LAK predicts that Tl6SI4 in P4/mnc (at the r2SCAN+rVV10 geometry) has a calculated direct gap E_g^dir of 1.97 eV. Experimentally, it has a band gap of 2.04 eV (direct).
HISS gives SrCrO4 in P21/c (on the r2SCAN structure) a calculated direct gap E_g^dir of 4.92 eV.
r2SCANh gives rhombohedral bismuth(III) telluride in R-3m a calculated direct gap E_g^dir of 1.28 eV. In the lab, it shows a smallest direct gap of 0.18 eV.
CAM-B3LYP predicts that pyrochlore yttrium dititanate (geometry optimized with r2SCAN) has a calculated direct gap E_g^dir of 7.57 eV.
r2SCANh gives zinc chromite (ZnCr2O4) in Fd-3m (geometry: r2SCAN+U) a calculated direct gap E_g^dir of 4.02 eV.
CAM-B3LYP predicts that La4Cu6MnS10 in P-1 (geometry optimized with r2SCAN) has a calculated direct gap E_g^dir of 5.29 eV.
HSE06 with spin-orbit coupling gives Cs2CuNbSe4 in Fddd (at the r2SCAN+rVV10 geometry) a calculated direct gap E_g^dir of 2.89 eV.
r2SCANh gives PtAs2 in Pa-3 (on the r2SCAN structure) a calculated direct gap E_g^dir of 1.48 eV.